Calculated properties

At the r2SCANh level, rhombohedral KSbTe₂ (R-3m) shows a calculated band gap of 1.35 eV.